Calculated properties

Calculations on Cl_O in amorphous In-Ga-Zn-O (In:Ga:Zn = 4:2:3) with r²SCAN (remark: a learned potential made the glass; not checked against measurements; some of its traps are shallow in r2SCAN, and may ionise in a larger cell) yield a standard deviation of the ε(+1/-1) transition level across defect sites of 0.22 eV. Calculations on interstitial H in amorphous In-Ga-O with an In/Ga atomic ratio of 1/5 with r²SCAN (remark: a learned potential made the glass; not checked against measurements; the RPA puts such levels lower in energy; some of its traps are shallow in r2SCAN, and may ionise in a larger cell) yield a standard deviation of the ε(+1/-1) transition level across defect sites of 0.22 eV and a site-to-site variation (standard deviation) of the +1/-1 level, after any energetically favorable hop at each charge of 0.24 eV. With HISS, we obtain for N on O's site in amorphous In-Ga-Zn oxide (In:Ga:Zn = 2:2:1) (remark: a learned potential made the glass; not checked against measurements, and a related check on crystals missed; a single hole may be bound too weakly) a standard deviation of the ε(+1/0) transition level across defect sites of 0.45 eV, a standard deviation of the ε(0/-1) transition level across defect sites of 0.37 eV, a standard deviation σ of the site-resolved (+1/0) charge-state transition levels referenced to the valence-band maximum of 0.43 eV and a standard deviation σ of the site-resolved (0/-1) charge-state transition levels referenced to the valence-band maximum of 0.41 eV. Calculations on interstitial H in amorphous In-Ga-Zn oxide (In:Ga:Zn = 2:1:3) with HISS (remark: a learned potential made the glass; not checked against measurements) yield a site-to-site spread (1σ) in the (+1/-1) defect level with only the hydride included in charge state -1 of 0.19 eV. With HSE06 (relaxed in HSE06), we obtain for Cl on O's site in amorphous InGaZnO4 of low density (5.53 g/cm³) (remark: a learned potential made the glass; not checked against measurements; some of its traps are shallow in r2SCAN, and may ionise in a larger cell) a standard deviation of the ε(+1/-1) transition level across defect sites of 0.11 eV. Calculations on V_OH defect (one H inside an O vacancy) in a-In-Ga-Zn-O with In:Ga:Zn = 1:3:2 with HSE06 (relaxed in HSE06) (remark: a learned potential made the glass; not checked against measurements; the RPA puts such levels lower in energy; some of its traps are shallow in r2SCAN, and may ionise in a larger cell) yield a standard deviation of the ε(+1/-1) transition level across defect sites of 0.33 eV and a site-to-site variation (standard deviation) of the +1/-1 level, after any energetically favorable hop at each charge of 0.28 eV. With HISS, we obtain for an O vacancy holding two H in amorphous In-Zn oxide (In:Zn = 1:1) (remark: a learned potential made the glass; not checked against measurements) a standard deviation of the ε(+2/0) transition level across defect sites of 0.25 eV and a site-to-site variation (standard deviation) of the +2/0 level, after any energetically favorable hop at each charge of 0.38 eV. Calculations on interstitial H in amorphous In-Zn-O with an In/Zn atomic ratio of 2/1 with r²SCAN (remark: a learned potential made the glass; not checked against measurements; the RPA puts such levels lower in energy; some of its traps are shallow in r2SCAN, and may ionise in a larger cell) yield a standard deviation of the ε(+1/-1) transition level across defect sites of 0.24 eV, a site-to-site variation (standard deviation) of the +1/-1 level, after any energetically favorable hop at each charge of 0.24 eV and a site-to-site spread (1σ) in the (+1/-1) defect level with only the hydride included in charge state -1 of 0.23 eV. With r²SCAN, we obtain for chlorine substituting for oxygen in amorphous indium gallium oxide with In:Ga = 1:1 (remark: a learned potential made the glass; not checked against measurements; some of its traps are shallow in r2SCAN, and may ionise in a larger cell) a standard deviation of the ε(+1/-1) transition level across defect sites of 0.33 eV. Calculations on H_O in a-InZnO (In:Zn = 1:5) with r²SCAN (remark: a learned potential made the glass; not checked against measurements; the RPA puts such levels lower in energy; leaves out sites that trap nothing; some of its traps are shallow in r2SCAN, and may ionise in a larger cell) yield a standard deviation of the ε(+1/-1) transition level across defect sites of 0.30 eV and a site-to-site variation (standard deviation) of the +1/-1 level, after any energetically favorable hop at each charge of 0.30 eV. Calculations on interstitial H in amorphous In-Ga-O with an In/Ga atomic ratio of 2/1 with HSE06 (remark: a learned potential made the glass; not checked against measurements; the RPA puts such levels lower in energy) yield a site-to-site spread (1σ) in the (+1/-1) defect level with only the hydride included in charge state -1 of 0.21 eV. Calculations on nitrogen substituting for oxygen in amorphous indium gallium oxide with In:Ga = 1:2 with r²SCAN (remark: a learned potential made the glass; not checked against measurements, and a related check on crystals missed) yield a standard deviation of the ε(+1/-1) transition level across defect sites of 0.19 eV and a standard deviation σ of the site-resolved (+1/-1) charge-state transition levels referenced to the valence-band maximum of 0.20 eV.